LAK ΔSCF on r2SCAN geometries gives an In atom (neighbours O at 2.10, 2.15, 2.20 and 2.20 Å; H at 1.82 Å; nearest metal Zn at 3.28 Å; 1.82 Å from the defect) at an O vacancy holding two H (charge 0; as two H on metals; the missing O was bonded to 3 In; nearest metals In at 1.8 Å, In at 2.3 Å, In at 2.4 Å, In at 3.1 Å and In at 3.3 Å) in amorphous indium zinc oxide with an atomic In:Zn ratio of 5:1 (remark: not checked against measurements; a learned potential made the glass) an In 3d chemical shift in binding energy, referenced to the average of all In sites in the defect-free film of 0.39 eV.
LAK ΔSCF on r2SCAN geometries predicts that an In atom (neighbours O at 2.13, 2.14, 2.14 and 2.15 Å; H at 1.85 Å; nearest metal In at 3.28 Å; 1.85 Å from the defect) at interstitial H (charge -1; as H on metal; nearest metals In at 1.8 Å, In at 2.1 Å, Zn at 3.0 Å, In at 3.1 Å and In at 3.4 Å) in a-In–Ga–Zn–O with cation ratio In:Ga:Zn = 4:1:1 (remark: not checked against measurements; a learned potential made the glass; usually not the lowest form at this charge; without the cell's charged background, about 0.2 eV higher per unit of positive charge) has an In 3d chemical shift in binding energy, referenced to the average of all In sites in the defect-free film of -0.06 eV.
r2SCAN ΔSCF predicts that an In atom (with a share of the trapped electrons; neighbours O at 2.15, 2.21, 2.28 and 2.63 Å; nearest metal In at 2.77 Å; 3.51 Å from the defect) at interstitial H (charge -1; as a hydroxyl; nearest metals Ga at 2.4 Å, Ga at 2.4 Å, Ga at 2.5 Å, Ga at 2.7 Å and In at 2.9 Å) in amorphous indium gallium oxide with an atomic In:Ga ratio of 1:2 (remark: not checked against measurements; a learned potential made the glass; metals trap two of the electrons, and in HSE06 such forms are almost never as stable as charge +1; includes a lasting rearrangement of the glass; without the cell's charged background, about 0.2 eV higher per unit of positive charge) has an In 3d chemical shift in binding energy, referenced to the average of all In sites in the defect-free film of -0.34 eV.
HSE06 ΔSCF on r2SCAN geometries gives an In atom (neighbours O at 2.07, 2.08, 2.09 and 2.13 Å; nearest metal Zn at 3.22 Å; 2.43 Å from the defect) at an O vacancy (charge +2; the missing O was bonded to 3 In; nearest metals In at 2.4 Å, In at 2.5 Å, Zn at 2.8 Å, In at 3.2 Å and In at 3.4 Å) in amorphous indium zinc oxide with an atomic In:Zn ratio of 2:1 (remark: not checked against measurements; a learned potential made the glass; without the cell's charged background, about 0.2 eV higher per unit of positive charge) an In 3d chemical shift in binding energy, referenced to the average of all In sites in the defect-free film of 0.50 eV.
HSE06 ΔSCF on r2SCAN geometries gives an In atom (neighbours O at 2.06, 2.16, 2.23 and 2.27 Å; H at 1.87 Å; nearest metal In at 3.13 Å; 1.87 Å from the defect) at an O vacancy with one H 2.3 Å away (charge -1; as H on metal; the missing O was bonded to 3 In; the metals nearest to the vacant site are In at 1.3 Å, In at 2.0 Å, In at 2.5 Å, In at 3.7 Å and In at 3.8 Å) in amorphous indium gallium oxide with an atomic In:Ga ratio of 3:1 (remark: not checked against measurements; a learned potential made the glass; the structure isn't a minimum in HSE06; it may ionize in a larger cell; metals trap two of the electrons, and in HSE06 such forms are almost never as stable as charge +1; without the cell's charged background, about 0.2 eV higher per unit of positive charge) an In 3d chemical shift in binding energy, referenced to the average of all In sites in the defect-free film of 0.05 eV.
LAK ΔSCF on r2SCAN geometries predicts that an In atom (with a share of the trapped electrons; neighbours O at 2.17, 2.17, 2.18 and 2.34 Å; nearest metal In at 2.80 Å; 4.26 Å from the defect) at an O vacancy holding one H (charge -1; as H on metal; the missing O was bonded to 3 In and 1 Ga; nearest metals Ga at 2.0 Å, In at 2.3 Å, In at 2.3 Å, In at 2.4 Å and Ga at 2.8 Å) in a-In–Ga–Zn–O with cation ratio In:Ga:Zn = 2:3:1 (remark: not checked against measurements; a learned potential made the glass; it may ionize in a larger cell; metals trap two of the electrons, and in HSE06 such forms are almost never as stable as charge +1; includes a lasting rearrangement of the glass; without the cell's charged background, about 0.2 eV higher per unit of positive charge) has an In 3d chemical shift in binding energy, referenced to the average of all In sites in the defect-free film of -0.66 eV.
r2SCAN ΔSCF gives the metal atom (of those within 4 Å) whose 1s level changes most at interstitial H (charge +1) in amorphous indium gallium oxide with an atomic In:Ga ratio of 1:1 (remark: not checked against measurements; a learned potential made the glass; without the cell's charged background, about 0.2 eV higher per unit of positive charge; some sites include a lasting rearrangement of the glass) a minimum In 3d core-level binding-energy shift over 19 In sites (relative to the In mean in the defect-free film) of -0.32 eV, a highest In 3d core-level shift among 19 In sites, relative to the mean In 3d binding energy of the defect-free film of 0.73 eV, an average In 3d chemical shift for indium bonded to 5 O (13 sites, relative to the mean indium binding energy in the defect-free film) of 0.37 eV and an average In 3d chemical shift for indium bonded to 6 O (5 sites, relative to the mean indium binding energy in the defect-free film) of 0.13 eV.
HSE06 ΔSCF predicts that an In atom (bonded to 5 O at 2.06 to 2.31 Å and 1 F at 2.27 Å; bonded to the added F; 6.6 Å into the amorphous In3GaZn2O8 from the other interface) at an O vacancy with added 2 F (charge 0; 6.6 Å into the amorphous In3GaZn2O8 from the interface) in a stack of all-amorphous Al2O3-on-In3GaZn2O8 stack (remark: atoms' shifts narrowly missed their lab check; one small model of the interface; includes a wider rearrangement of the stack) has a ΔEB(In 3d) referenced to the average line position inside the a-In3GaZn2O8 layer without the defect of 0.04 eV.
HSE06 ΔSCF on r2SCAN geometries gives Cd on In's site next to N on P's site in zinc-blende InP in F-43m (charge -1, atom: In with 1 N at 2.21 Å and 3 P at 2.59 to 2.60 Å, 2.2 Å from the defect) (remark: such values missed their lab check, which had only other elements; one k-point can split like atoms by about 0.3 eV) an In 3d core-level binding energy shift from the defect-free crystal of -0.18 eV.
LAK ΔSCF on r2SCAN geometries predicts that an In atom (with a share of the trapped electrons; neighbours O at 2.14, 2.15, 2.24, 2.37 and 2.50 Å; nearest metal In at 2.77 Å; 2.98 Å from the defect) at interstitial H (charge -1; as a hydroxyl; nearest metals Ga at 2.4 Å, In at 2.7 Å, In at 2.8 Å, Ga at 2.8 Å and In at 3.0 Å) in amorphous indium gallium oxide with an atomic In:Ga ratio of 2:1 (remark: not checked against measurements; a learned potential made the glass; it may ionize in a larger cell; metals trap two of the electrons, and in HSE06 such forms are almost never as stable as charge +1; without the cell's charged background, about 0.2 eV higher per unit of positive charge) has an In 3d chemical shift in binding energy, referenced to the average of all In sites in the defect-free film of -0.53 eV.
r2SCAN ΔSCF predicts that an In atom (with a share of the trapped electrons; neighbours O at 2.16, 2.29, 2.30 and 2.50 Å; nearest metal In at 2.84 Å; 1.77 Å from the defect) at an O vacancy holding one H (charge -1; as H on metal; the missing O was bonded to 2 In and 1 Zn; nearest metals In at 1.5 Å, In at 1.8 Å, Zn at 2.1 Å, Ga at 3.3 Å and Zn at 3.5 Å) in low-density a-InGaZnO4 model with ρ = 5.24 g·cm⁻³ (remark: not checked against measurements; a learned potential made the glass; it may ionize in a larger cell; metals trap two of the electrons, and in HSE06 such forms are almost never as stable as charge +1; without the cell's charged background, about 0.2 eV higher per unit of positive charge) has an In 3d chemical shift in binding energy, referenced to the average of all In sites in the defect-free film of -0.25 eV.
LAK ΔSCF on r2SCAN geometries predicts that an In atom (with a share of the trapped electrons; neighbours O at 2.12, 2.19, 2.21, 2.27 and 2.34 Å; nearest metal In at 2.93 Å; 2.08 Å from the defect) at an O vacancy (charge 0; the missing O was bonded to 3 In and 1 Zn; nearest metals In at 2.0 Å, In at 2.1 Å, Zn at 2.5 Å, In at 2.7 Å and Zn at 2.9 Å) in a-In–Ga–Zn–O with cation ratio In:Ga:Zn = 3:1:1 (remark: not checked against measurements; a learned potential made the glass; it may ionize in a larger cell) has an In 3d chemical shift in binding energy, referenced to the average of all In sites in the defect-free film of -0.51 eV.
HSE06 ΔSCF on r2SCAN geometries gives the metal atom (of those within 4 Å) whose 1s level changes most at an O vacancy (charge +2) in a-In–Ga–Zn–O with cation ratio In:Ga:Zn = 10:1:1 (remark: not checked against measurements; a learned potential made the glass; without the cell's charged background, about 0.2 eV higher per unit of positive charge; some sites aren't minima in HSE06; some sites include a lasting rearrangement of the glass) an In 3d binding energy minus its mean value in the defect-free film (averaged over 26 In sites) of 0.38 eV, a minimum In 3d core-level binding-energy shift over 26 In sites (relative to the In mean in the defect-free film) of -0.22 eV, a highest In 3d core-level shift among 26 In sites, relative to the mean In 3d binding energy of the defect-free film of 0.98 eV, an average In 3d chemical shift for indium bonded to 4 O (5 sites, relative to the mean indium binding energy in the defect-free film) of 0.62 eV, an average In 3d chemical shift for indium bonded to 5 O (19 sites, relative to the mean indium binding energy in the defect-free film) of 0.32 eV and a Zn 2p binding energy minus its mean value in the defect-free film (averaged over 5 Zn sites) of 0.40 eV.